DFT results

Formula & Symmetry & System & Method & Remark & Result \\
\hline
monoclinic InCu7O4 & C2/m & - & GGA-PBE & - & orientationally averaged effective hole mass (harmonic average) 1.405 mₑ \\
monoclinic CaHfH6 & C2/m & - & DFT-LDA & doubtful & mean density of states in a window of roughly ±0.2 eV centred on EF 0.035 states/eV per atom \\
orthorhombic BaPbO3 & Imma & -1% uniaxial strain along [100] & r²SCAN & - & largest O–ligand distance in the first coordination shell 2.180 Å; average transverse strain 0.252 % \\
orthorhombic NiCdO4 & Amm2 & - & vdW-DF-C09 & - & mean density of states in a window of roughly ±0.2 eV centred on EF 0.499 states/eV per atom; spin polarization ratio near the Fermi energy -10.95 %; maximum spin magnetic moment on a single atom 0.168 Bohr magnetons \\